Simulation summary

formula  case  theory  remark  ¹⁴N Fermi contact hyperfine constant [MHz]  ¹⁴N anisotropic hyperfine constant b (A∥ = a + 2b) [MHz]
GaN  Fe<sub>Ga</sub>–N<sub>i</sub>, charge +2, spin 2, about C1 symmetry, nucleus: N with 1 N at 1.18 Å, 1 Fe at 2.04 Å and 1 Ga at 2.24 Å, part of the defect, 2.04 Å from the atom with the most spin  r²SCAN on HSE06 geometries  may be spin-contaminated; in a test radical the isotropic part was over 25% off the all-electron value  2.07  -1.59
AlN  C<sub>N</sub>–Ga<sub>Al</sub>, charge +1, spin 1, about C1 symmetry, nucleus: N with 4 Al at 1.85 to 1.93 Å, 3.14 Å from the atom with the most spin  r²SCAN on HSE06 geometries  in a test radical the isotropic part was over 25% off the all-electron value  2.67  1.74